## Ag₅TiS₄ (P4/mmm)
r2SCAN+rVV10 results
volumetric mass density: 5.89 g/cm3
formation energy ΔEcp relative to the most competing phases: 237 meV per atom
atomisation energy per atom: 3.59 eV/atom
density of states at the Fermi level: 0.38 per eV per atom

## Sc2Se3 (Immm)
r2SCAN+rVV10 results
volumetric mass density: 4.51 g/cm3
atomisation energy per atom: 5.25 eV/atom
experiment: Sc2Se3 (Fddd): cohesive energy 4.91 eV per atom (heats of formation); Sc2Se3 (Sc2S3 type, orthorhombic, Fddd): density 4.55 g/cm³ (298 K)

## NiPdB (Pmn2₁)
r2SCAN results
V/N: 11.1 Å³ per atom

## Zr₃Nb₄N₈ (Cm)
r2SCAN results
formation energy ΔEcp relative to the most competing phases: 32 meV per atom

## Zr₂Ta₂Mn₃ (I4/mmm)
r2SCAN results
volumetric mass density: 9.77 g/cm3
formation energy ΔEcp relative to the most competing phases: 115 meV per atom
atomisation energy per atom: 5.28 eV/atom
density of states at the Fermi level: 0.73 per eV per atom

## RuVO₅ (P4/nmm)
r2SCAN+rVV10 results
ΔHf: -1.53 eV/atom

## Ga₂IrO₆ (P321)
r2SCAN results
net magnetization: 0.00 Bohr magnetons per atom

## NiAuTe (Cc)
r2SCAN+rVV10 results
net magnetization: 0.00 Bohr magnetons per atom

## magnesium zirconium trioxide (R-3)
r2SCAN results
net magnetization: 0.00 Bohr magnetons per atom

## MnPd₅ (P6/mmm)
r2SCAN results
net magnetization: 0.91 Bohr magnetons per atom

## CsTiTe₂ (P-3m1)
r2SCAN results
remark: the magnetic order is undecided
maximum local magnetic moment: 0.94 μ_B
magnetisation μ0M: 0.09 T
lowest energy among non-FM spin configurations, referenced to FM: 0.0 meV per magnetic atom

## TbCoIn₂ (Pmma)
r2SCAN results
remark: 4f moments left out; the magnetic order is undecided
maximum local magnetic moment: 1.94 μ_B
magnetisation μ0M: 0.00 T
spin polarization ratio at the Fermi energy (absolute value): 0.00 %
lowest energy among non-FM spin configurations, referenced to FM: -1 meV per magnetic atom